DFT results

Er2O2Se(01-11) on LaNbO4(010) by r²SCAN+rVV10 => interfacial work of separation 1.09 J/m2, smallest cross-interface atomic separation 2.27 Å, interfacial dipole energy 0.34 eV
Si(111) covered by Pt2Si, with segregated Sb by r²SCAN with HSE06 band edges (remark: this method failed its lab check) => n-SBH 0.48 eV, p-SBH 0.64 eV